Formula  Case  Theory  Remark  ¹⁷O quadrupole coupling constant (C_Q) [MHz]
low-density a-InGaZnO4 (ρ = 5.24 g/cm³)  O atom (bonded to 2 In and 1 Zn; 3.96 Å from the defect) at an O vacancy (charge 0; the missing O was bonded to 3 In and 1 Zn; nearest metals In at 1.5 Å, In at 2.0 Å, Zn at 2.8 Å, In at 2.8 Å and In at 3.3 Å)  LAK on r²SCAN geometries  such values missed their lab check; a learned potential made the glass  -3.76